Formula  Space group  Functional  Mixing enthalpy with respect to I41/amd SnO2 and I41/amd TiO2 [meV atom⁻¹]
TiSnO4  I-4m2  MACE-MPA-0 (machine-learned potential)  40.30